Q: What does DFT-PBEsol give for a single niobium adatom at the B-type step edge, with its triangular microfacet, on platinum (111) (remark: the same calculation in r2SCAN+rVV10 missed its lab check on metal adatoms; one such structure, met by chance)?
A: The adsorption energy from the free atom, once it has entered or rearranged the surface is -9.330 eV.

Q: What does DFT-r2SCAN give for interstitial oxygen in amorphous gallium zinc oxide (Ga:Zn = 1:1) (site stable as a peroxide at charge 0, O coordinated by Ga (1.92 Å) and Ga (1.93 Å), its partner O by Zn (2.04 Å) and Zn (2.13 Å)) (remark: a learned potential made the glass; not checked against measurements, and a related check on crystals missed; a single hole may be bound too weakly; one site in one model; may include the glass's own relaxation; includes a lasting rearrangement of the glass; a lower form of another sort isn't counted; the holes would rather be in the valence band)?
A: The effective correlation energy U is -0.72 eV.

Q: What does HSE06 ΔSCF on r2SCAN+rVV10 geometries give for an N atom (in C2H6N; bonded to 2 C, and to Si of the surface) of reacted Zr(NMe2)4 (split into C6H18FN3Zr (with F from the slab, with no bond to the surface) and C2H6N (on Si)) on (0001) face of beta-Si3N4 with surface densities of 6.0 nm⁻² F and 6.0 nm⁻² NH (surface coverage 0.67 nm⁻²) (remark: not checked against measurements; other products may be lower)?
A: The core-level N 1s binding-energy shift (relative to N bonded to 2 C and Zr in gaseous Zr(NMe2)4) is 0.96 eV.

Task: estimate the PBEsol + Landauer transport result for substitutional Co on the Al site of the Σ9(221)[1-10] symmetric tilt grain boundary in CsCl-type RuAl (3.75 at/nm² of solute) (remark: the same calculation in r2SCAN missed its lab check on pure metals' clean boundaries; what a magnetic solute adds depends strongly on the functional; may not be converged).
Answer: specific resistance added to the clean boundary's 0.35 fΩ m², specific resistance 1.17 fΩ m², mean electron reflection probability 61.7 % and Landauer conductance per area 0.5280 ×10¹⁵ S/m²

Q: What does DFT-HSE06 give for the complex formed by a carbon antisite on the silicon site and magnesium at the silicon position in 4H-SiC (P6_3mc) (ground-state structure at each charge state q) (remark: not checked against measurements)?
A: The relaxation volume (charge -2, Fermi level at the valence band top) is -2.1 Å³, the relaxation volume (charge -2, Fermi level at the conduction band bottom) is -2.8 Å³, the slope of the formation energy with tensile biaxial strain in the (001) plane (charge -2, Fermi level at the valence band top) is 91 meV/%, the slope of the formation energy with tensile strain under uniaxial stress along [100] (charge -2, Fermi level at the valence band top, minimum over orientations) is 9 meV/% and the slope of the formation energy with tensile strain under uniaxial stress along [100] (charge -2, Fermi level at the valence band top, maximum over orientations) is 54 meV/%.

Q: What does RPBE//rev-vdW-DF2 give for the CH3O adsorbate on Mo(321) precovered with acetylacetonate (acac) at an areal density of 1.8 nm⁻² (1.67 nm² cell, acac: acetylacetonate) (remark: the same calculation in rev-vdW-DF2 missed its lab check on clean surfaces; the layer has a lower arrangement that the search missed)?
A: The formation energy (against CH4(g), H2O(g) and H2(g)) is -0.12 eV.

Q: What does HSE06//r2SCAN+rVV10 give for NH2-functionalized reconstructed α-cristobalite SiO2(101) after replacing 0.6 NH2 per square nanometre with F (1.63 nm² surface cell) (remark: the surface is metastable, as it has a lower form)?
A: The highest occupied level of the slab's upper half (relative to vacuum) is -6.58 eV and the lowest unoccupied level of the slab's upper half (relative to vacuum) is -0.65 eV.

Q: What does harmonic transition-state theory on RPBE//rev-vdW-DF2 give for the reaction Co(tmeda)Cl2* → CoCl2* + tmeda* on Co/Si-terminated CoSi(100) precovered with 20.5 Co per nm² (1.56 nm² cell, tmeda: tetramethylethylenediamine) (remark: may include the slab's own magnetism; an adsorbed state may be short-lived; it may split as it lands; only an estimate, as no saddle converged; may be too fast, as any rise to the separated fragments isn't counted)?
A: The log10 of the forward rate constant in s⁻¹ (200 °C) is 13.0, the log10 of the forward rate constant in s⁻¹ (300 °C) is 13.1 and the log10 of the forward rate constant in s⁻¹ (400 °C) is 13.1.

Q: What does DFT-r2SCAN give for hexagonal CdS (P6_3mc) (B4 structure, tensile axis ∥ [10-10], uniaxial stress state) (remark: this method missed its lab check)?
A: The ratio of the ideal strength to the Young's modulus is 0.195.

Task: estimate the ωB97X-D3(BJ) result for the TS of the protolysis WOF4(g) + CH3SH(g) → WO(CH3S)F3(g) + HF(g) (singlet-state reaction).
Answer: magnitude of the imaginary frequency 841 cm-1 and total Hirshfeld charge on the first reactant's atoms -0.19 e

Q: What does DFT-PBEsol give for arsenic at an interstitial site in 3C-GaP (charge state -1) (remark: from a small supercell, whose images affect the defect strongly)?
A: The distance from As to P (the 4th nearest P) is 3.13 Å and the stretching force constant between As and P (the 4th nearest P) is 1.5 eV/Å².

Task: estimate the r2SCAN+rVV10 result for Zn0.67Mg0.33O in the flat-layer P6_3/mmc-type hexagonal structure (planarity imposed), cation sites 4.17% occupied by Zr and 4.17% vacant for charge neutrality (zero stress, one Zn28Mg16Zr2O48 special quasirandom structure (SQS)).
Answer: volume per cation site 22.51 Å³ and c/a ratio 1.267

Q: What does optB88-vdW//rev-vdW-DF2 give for the reaction Si2H6* → 2 SiH3* on Si-terminated tetragonal MoSi2(112) precovered with 1.8 C6H6 per nm² (surface cell area 1.65 nm²) (remark: the same calculation in rev-vdW-DF2 missed its lab check on clean surfaces' barriers)?
A: The activation barrier from the adsorbed reactant is 1.06 eV and the energy of the transition state relative to the gas-phase reactant is 0.43 eV.

Q: What does DD-r2SCAN give for the complex formed by magnesium at the hafnium position and titanium at the hafnium position in baddeleyite-type HfO2 (net magnetization 1 μB (q = -1), 0 μB (q = -2)) (remark: one charge is never the lowest (negative U); the host also self-traps holes; from an extrapolated curve; such barriers missed their lab check, and real ones can be far lower)?
A: The classical capture barrier from the configuration-coordinate curves (hole capture at charge -2) is 0.01 eV and the Marcus capture barrier (hole capture at charge -2) is 0.00 eV.

Task: estimate the PBEsol + Landauer transport result for Ti substituting for Al at the Σ5 (310)[001] symmetric tilt grain boundary in θ-CuAl2 (2.2 at/nm² of solute) (remark: the same calculation in r2SCAN missed its lab check on pure metals' clean boundaries; may include another fault beside the boundary; may not be converged).
Answer: specific resistance added to the clean boundary's 0.364 fΩ m², specific resistance 0.811 fΩ m², mean electron reflection probability 43.7 % and Landauer conductance per area 0.5383 ×10¹⁵ S/m²

Task: estimate the optB86b-vdW on r2SCAN geometries result for Ni migration by the interstitial mechanism in IrSi (Pnma) (axes b < a < c) (remark: not checked against measurements).
Answer: migration barrier (along [010]) 1.92 eV, migration barrier (in all three dimensions) 2.45 eV and solution energy at the highest saddle (against bulk Ni) 2.58 eV

Q: What does PBEsol ΔSCF on r2SCAN+rVV10 geometries give for an I atom (bonded to Hf; accepting an H bond from N; one of 4 alike) of intact adsorbed HfI4 on NH-terminated TiN(111) (1 ML of NH on the sites of the next N layer) (surface coverage 1.08 nm⁻²) (remark: its lab check passed, but had no case like this; an idealized termination)?
A: The core-level I 3d5/2 binding energy (from the Fermi level, calibrated to one measured line) is 618.68 eV.

Q: What does optB88-vdW//rev-vdW-DF2 give for the reaction Hf(HBr)NBr3* → HfNBr3* + HBr* on Hf/N-terminated HfN(100) (remark: the same calculation in rev-vdW-DF2 missed its lab check; freeing the products takes more than this barrier; only an estimate, as no saddle converged; a reactant or product has no intact minimum)?
A: The activation barrier from the adsorbed reactant is 0.22 eV.

Task: estimate the DFT-r2SCAN result for a Zn atom (bonded to 4 O; to 5 O without the defect; 4.00 Å from the defect) at an O vacancy holding two H (charge 0; as two H on metals; the missing O was bonded to 1 Ga and 3 Zn; nearest metals Zn at 1.7 Å, Zn at 2.0 Å, Ga at 2.3 Å, Zn at 2.9 Å and Ga at 3.2 Å) in amorphous In-Ga-Zn oxide (In:Ga:Zn = 1:3:2) (remark: not checked against measurements; a learned potential made the glass; with the core hole its sign may differ).
Answer: initial-state Zn 1s binding-energy shift (relative to its element's mean in the defect-free film) 0.45 eV and initial-state Zn 1s binding-energy shift (relative to the same atom without the defect) 0.30 eV

Q: What does DFT-PBEsol give for In_4 adsorbed on pristine β-Mo2N(001) (lowest total energy among the structures sampled, no cluster-surface reaction) (remark: the same calculation in r2SCAN+rVV10 missed its lab check)?
A: The binding energy per atom against isolated adatoms (positive if bound) is 0.09 eV, the energy to detach one atom as an isolated adatom is 0.18 eV, the binding energy per atom against free atoms (positive if bound) is 3.31 eV and the energy to split into adsorbed clusters of 2 and 2 atoms is 0.65 eV.

Task: estimate the HISS result for a nitrogen vacancy in c-BN (net magnetization 0 μB (q = +1), 1 μB (q = 0)) (remark: such barriers missed their lab check, and real ones can be far lower).
Answer: Marcus capture barrier (electron capture at charge +1) 0.06 eV

Task: estimate the HSE06 on r2SCAN geometries result for a Ga atom (bonded to 4 O; 2.81 Å from the defect) at interstitial H (charge +1; as a hydroxyl; nearest metals Ga at 2.5 Å, Ga at 2.5 Å, Ga at 2.8 Å, Zn at 3.1 Å and Zn at 3.3 Å) in amorphous Ga-Zn oxide (Ga:Zn = 5:1) (remark: such values missed their lab check; a learned potential made the glass).
Answer: quadrupole coupling C_Q of ⁷¹Ga -7.6 MHz

Q: What does HSE06 on r2SCAN+rVV10 geometries give for vacancy-compensated Y-doped rocksalt ZnO (Y on 12.5% and vacancies on 6.25% of all cation sites) (zero stress, one Zn39Y6O48 special quasirandom structure (SQS)) (remark: not checked against measurements)?
A: The highest filled level relative to the wurtzite phase's (aligned at the anions) is -0.31 eV and the lowest empty level relative to the wurtzite phase's (aligned at the anions) is 0.37 eV.

Q: What does HSE06 on r2SCAN geometries give for an O vacancy holding one H (charge 0; as H on metal; the missing O was bonded to 3 In; nearest metals In at 2.1 Å, In at 2.2 Å, In at 2.8 Å, In at 2.9 Å and In at 3.5 Å) in amorphous In-Zn oxide (In:Zn = 2:1) (remark: not checked against measurements; a learned potential made the glass; the structure isn't a minimum in HSE06; this form is never the stable one in HSE06)?
A: The standard deviation of the whole ESR pattern from In, Ga and H hyperfine splittings is 267.5 mT, the standard deviation of the whole ESR pattern from In, Ga and H hyperfine splittings (without the nucleus that adds most) is 179.2 mT and the participation ratio of the spin (as a share of a cell of about 170 atoms) is 0.048.